* MnPbSrO4 (space group P4/mbm): r²SCAN+rVV10 heat of formation -2.2 eV/atom
* CsBeAlF6 (space group P21/m): r2SCAN heat of formation -3.6 eV/atom
* D022 TaPd3 (space group I4/mmm): r2SCAN total magnetic moment per atom 0.0 μB/atom
* LiBF4 (space group Cmcm): PBE0 theoretical E_gap 11.8 eV
* CaKSb (space group P4/nmm): r2SCAN total magnetic moment per atom 0.0 μB/atom
* WSrBa2O6 (space group P21): HSE06 theoretical lowest direct bandgap 4.50 eV
* Cs3Zn2CoF9 (space group R-3m): r²SCAN+U density ρ 5.09 g/cm3, decomposition energy ΔE_d (compound minus competing phases) 8 meV/atom
* RaBr2 (space group Fm-3m): r²SCAN+rVV10 total magnetic moment per atom 0.0 μB/atom
* Al2CuSi4O12 (space group C2): r2SCAN (remark: the magnetic order is undecided) total magnetic moment per atom 0.0 μB/atom
* CuAc2CsSe4 (space group Cmcm), compare: mixture: LDA against the same mixture ΔE_LDA vs. competing-phase mixture 20 meV/atom
* ZnMg2Gd6 (space group P-62m): PBE heat of formation -0.1 eV/atom
* MgNa2F4 (space group Pbam): r2SCAN atomic volume 12 Å³/atom